Compound; Space group; Case; Method; Result
tetragonal NiPt5Co4; P4/mmm; -; WC; "density of states within about 0.4 eV of the Fermi level 1.238 states/eV per atom; spin polarisation near the Fermi level -49.43 %; largest spin moment on one atom 1.922 μB"
cubic RuO2; Pa-3; platinum substitutional on ruthenium (Pt_Ru), 1 of 8 replaced; AM05; density of states within about 0.4 eV of the Fermi level 0.510 states/eV per atom